Q: What does DFT (PBEsol) give for Mg<sub>2</sub>Zn<sub>3</sub>Se<sub>4</sub>Te(11-20) surface (R3m, No. 160) (4.1 Å thick layer)?
A: The surface formation energy is 0.29 J/m².

Task: estimate the BEEF-vdW result for Ga<sub>2</sub>In<sub>2</sub>B<sub>2</sub>AsSb<sub>5</sub> (Pmm2, No. 25) (remark: doubtful: it includes the strain energy of another functional's geometry).
Answer: ΔH<sub>f</sub> 0.14 eV/atom

Task: estimate the HSE06 hybrid DFT result for LaCo<sub>2</sub>SiN (Cmcm, No. 63) (remark: doubtful).
Answer: ΔH<sub>f</sub> -0.66 eV/atom

Q: What does DFT (PBEsol) give for the (10-11) surface of Y4Pd2Ag (R-3m) (4.2 Å film)?
A: The computed electronic band gap is 0.00 eV.

Task: estimate the HISS result for the (100) surface of ZrS2 (P21/m) (19.2 Å film).
Answer: CBM depth below vacuum 4.60 eV

Task: estimate the HISS result for RhPt<sub>2</sub>Zn(10-10) surface (R-3m, No. 166) (7.9 Å thick layer).
Answer: computed electronic band gap 0.00 eV

Task: estimate the DFT (PBEsol) result for LaPt<sub>4</sub>Al<sub>3</sub> (C2/m, No. 12) (remark: doubtful: two programs disagree under PBEsol).
Answer: index of refraction at 193 nm 1.824

Q: What does DFT (PBEsol) give for AlB2-type ScZn<sub>2</sub>?
A: The ΔH<sub>f</sub> is -0.38 eV/atom.

Task: estimate the DD-r2SCANH result for a Se<sub>Br</sub> center (site 2 of 2) in Cs<sub>5</sub>HBr<sub>4</sub> (Fmmm, No. 69) (1 of 12 replaced) (remark: doubtful: the cells may differ in a second way, such as a distortion that only some of them made, so their differences needn't come from the stated change).
Answer: computed largest energy gap near the Fermi level 2.395 eV

Q: What does r2SCAN meta-GGA give for Cr4Ru8Be3Sn (Pm-3m)?
A: The cell volume per atom is 12.6 Å³ per atom.

Q: What does HISS give for Mn<sub>2</sub>GeBr<sub>6</sub> (C2/m, No. 12)?
A: The magnetic moment per atom is 1.11 μB per atom.

Task: estimate the DFT (PBEsol) result for a neutral In vacancy in CoNiInSb (Pmma) (32-atom cell).
Answer: electronic density of states near the Fermi level (within about 0.4 eV) 0.747 states/eV per atom, spin polarization P close to the Fermi level -31.61 %, total spin moment per cell 6.303 Bohr magnetons and maximum spin magnetic moment on a single atom 1.035 Bohr magnetons

Q: What does vdW-DF-C09 give for a (100) film of NiAu<sub>2</sub>In (film thickness ca. 8 Å, Miller indices {110} in the underlying tetragonal lattice, Sn substitution at the outermost In positions)?
A: The WF is 4.74 eV.

Task: estimate the r2SCAN+SOC result for HfCuGe<sub>2</sub>(101) surface (P4/nmm, No. 129) (6.9 Å thick layer) (remark: doubtful: it includes the strain energy of another functional's geometry).
Answer: surface formation energy 1.70 J/m²

Q: What does r2SCAN+D3(BJ)-ATM+SOC give for a neutral Ru-on-Ir antisite (site 3 of 3) in RuIr3 (C2/m) (32-atom cell, Ir-rich) (remark: doubtful: it includes the strain energy of another functional's geometry)?
A: The formation energy E<sub>f</sub> is 0.16 eV.

Task: estimate the DFT (PBEsol) result for Fe<sub>3</sub>Ni<sub>5</sub> (R3m, No. 160).
Answer: ΔH<sub>f</sub> 0.02 eV/atom